When the RuO2/o-Hf0.5Zr0.5O2/RuO2 stack in short circuit ((001)-oriented Pca2_1 film, O-terminated (100) electrodes) (8 cation planes thick, ordered alloy, rutile RuO2 strained to fit the film, abrupt single-domain model, polarization counted from cubic fluorite, with 1/2 N added for each outermost cation at its top interface, polarized away from the top interface) is calculated with PBEsol with a finer k-mesh on r2SCAN+rVV10 geometries (remark: the same calculation in HSE06 missed its lab check; sensitive to spin), the electron Schottky barrier height with polarization pointing away from the interface is 2.93 eV, the electron SBH at the interface on the head side of the polarization vector is 1.72 eV, the hole Schottky barrier height with polarization pointing away from the interface is 1.09 eV and the depth of the valence-band maximum below the electrode Fermi level (P toward the interface) is 2.30 eV.
When La on Hf's site next to Sc on Hf's site in monoclinic HfO2 [P21/c] (charge -1, spin 1/2, about C1 symmetry, nucleus: Hf with 7 O at 2.02 to 2.30 Å, 3.82 Å from the atom with the most spin) is calculated with PBEsol on HSE06 geometries (remark: this charge is never the stable one), the ∫(ρ↑ − ρ↓) dV over the atom's Voronoi cell is 0.004 electrons.
We ran rev-vdW-DF2 on an ordered monolayer of the alcohol C12H26O (R-OH → RO* + ½ H2, R = dodecyl) on (0001) face of bare cobalt (packing density 5.44 molecules/nm², 2 per supercell) (remark: not checked against measurements; uncertain by about 0.2 μB) and found that its ΔM_spin of the FM slab upon adsorption is 0.1 μB per molecule.
We ran rev-vdW-DF2 on one Zr adatom on a θ-TaN(0001) slab whose next N layer is wholly NH (remark: it has partly or wholly broken a bond of the surface; an idealized termination) and found that its shortest distance to an H atom at the most stable adsorption site is 1.96 angstrom, its adatom z coordinate at its ground-state site, with the clean surface's topmost atom at z = 0 is 0.26 angstrom, its Bader charge at the most stable site is 2.05 e and its absolute Hirshfeld spin moment of the adatom at its most stable site is 0.00 μB.
We ran r²SCAN on an O atom (bonded to 4 In; to 3 In without the defect; 3.76 Å from the defect) at interstitial H (charge -1; as a hydroxyl; nearest metals In at 2.5 Å, In at 2.6 Å, In at 2.7 Å, In at 2.8 Å and In at 2.9 Å) in amorphous In2O3 (remark: such values missed their lab check; a learned potential made the glass; it may ionize in a larger cell; metals trap two of the electrons, and in HSE06 such forms are almost never as stable as charge +1; includes a lasting rearrangement of the glass) and found that its ¹⁷O quadrupolar coupling constant C_Q is 3.02 MHz and its EFG asymmetry parameter η is 0.42.
When the reaction Al-O-H* + SiMe3(NMe2) → Al-O-SiMe3* + HNMe2 (next cycle's ligand exchange; following O-H* + AlMe3 → O-AlMe2* + CH4 and then O-AlMe2* + H2O → O-AlMe(OH)* + CH4 and then O-AlMe(OH)* + H2O → O-Al(OH)2* + CH4; the grafted Al is bonded to one O and one OH of the surface) on OH-terminated α-cristobalite SiO2(101) with 4.9 OH nm⁻² as single silanols (in-plane supercell area of 1.63 nm²) is calculated with r2SCAN+rVV10 (remark: the starting surface has a lower form), the ZPE correction to the reaction energy from separated reactants to separated products is 0.06 eV.
When substitutional N on an O site near the amorphous HfO2/amorphous In2O3 interface (distance from interface 1 into the amorphous In2O3: 2.3 Å) is calculated with HISS (remark: one site in one model; a metastable level in HSE06; the glass itself may hold the carrier; includes a wider rearrangement of the stack; the same calculation in HSE06 missed its lab check), the +4/+3 CTL referenced to the VBM of amorphous In2O3 is 2.60 eV, the +3/+2 CTL referenced to the VBM of amorphous In2O3 is 2.07 eV, the +2/+1 CTL referenced to the VBM of amorphous In2O3 is 2.69 eV, the +1/0 CTL referenced to the VBM of amorphous In2O3 is 2.77 eV and the 0/-1 CTL referenced to the VBM of amorphous In2O3 is 2.55 eV.
When the aqueous-phase TS2 for H3O⁺ acid hydrolysis of the In-Sb bond in the InSb model cluster InCl2(H2O)-SbH2 (3 further explicit waters, etchant at 1 mol/L, hydrolysis; at this point: In-Sb breaks) is calculated with ωB97M-V/SMD//B3LYP-D4, the Wiberg bond index of the In–Sb bond to the leaving group is 0.14, the charge of the central In in Knizia's intrinsic atomic orbital scheme is 1.32 e and the IAO charge on the leaving Sb is 0.38 e.
We ran rev-vdW-DF2 on CH3CH2NH2(ads) on CoSi2(110) with Co/Si termination (remark: this method missed its lab check on binding energies) and found that its harmonic free energy of adsorption at 10 Pa and 200 °C is 0.06 eV, its harmonic free energy of adsorption at 10 Pa and 300 °C is 0.32 eV and its harmonic free energy of adsorption at 10 Pa and 400 °C is 0.57 eV.
When a complex of a substitutional Zr impurity at the Al site and a substitutional Be impurity at the Al site (Zr_{Al}–Be_{Al}) in aluminum nitride (charge +1, spin 1/2, about C1 symmetry, nucleus: Al with 4 N at 1.87 to 1.89 Å, 1.88 Å from the atom with the most spin) is calculated with PBEsol on HSE06 geometries, the ²⁷Al nuclear quadrupole coupling constant (NQCC) is -3.26 MHz and the ∫(ρ↑ − ρ↓) dV over the atom's Voronoi cell is 0.001 electrons.
We ran LDA on antipolar orthorhombic (Pbca) Hf0.5Zr0.5O2 doped with 12.5 cat.% Sc, charge-compensated by oxygen vacancies on 3.12% of the O sites (epitaxially strained to the (111) plane of the polar phase at +2% biaxial strain, in its own lowest-energy orientation, single Hf14Zr14Sc4O62 SQS) (remark: not checked against measurements; the polar phase is strongly distorted) and found that its energy relative to the polar orthorhombic Pca2_1 film is -6.4 meV per formula unit.
When a complex of a N vacancy and a substitutional S impurity at the N site (V_{N}–S_{N}) in gallium nitride (charge +1, C1 symmetry, local vibrational mode: the highest of 3, in a phonon gap) is calculated with r²SCAN (remark: its lab check passed, but had no case like this), the Δω_harm (³²S → ³⁴S, defect S atom) is -9.1 1/cm.
We ran r2SCAN on HSE06 geometries on Na on Mg's site next to Na on Mg's site in MgO [Fm-3m] (charge -1, spin 1/2, about C2v symmetry, nucleus: Mg with 6 O at 2.07 to 2.19 Å, 2.19 Å from the atom with the most spin, mean of 2 alike) (remark: HSE06, which gave the structure, may spread the hole too far; the isotropic part lacks core polarization) and found that its isotropic HFCC of magnesium-25 is 1.72 MHz and its ²⁵Mg axial hyperfine parameter b (A∥ = a + 2b) is -0.14 MHz.
We ran HSE06 (partly with r2SCAN force constants) + T-matrix on an interstitial Li atom (Li_{i}) in indium phosphide (charge state +1) (remark: not checked against measurements; the defect's scattering is probably a little low; a charged defect's resonance can depend on the cell's size) and found that its frequency of the lowest phonon-scattering resonance, sharp or broad, determined from scattering phase shifts is 3.0 THz.
When a complex of a substitutional Y impurity at the Hf site and a substitutional B impurity at the Si site (Y_{Hf}–B_{Si}) in hafnium silicate [I4_1/amd] (charge -1, spin 1/2, about Cs symmetry, nucleus: Hf with 8 O at 2.10 to 2.26 Å, 4.19 Å from the atom with the most spin) is calculated with DD-PBE0 on HSE06 geometries (remark: the isotropic part lacks core polarization), the isotropic hyperfine coupling constant of ¹⁷⁷Hf is 26.6 MHz and the ¹⁷⁷Hf dipolar HFC A_dip (A∥ = A_iso + 2A_dip) is 4.66 MHz.
When an O atom (bonded to 2 Ga and 1 Zn at 1.83 to 1.93 Å) in gallium zinc oxide (amorphous, 5 Ga per 1 Zn) (non-defective cell, melt-quench realization 4) is calculated with LAK on r2SCAN geometries (remark: such values missed their lab check; a learned potential made the glass), the ¹⁷O quadrupolar coupling constant C_Q is 4.48 MHz.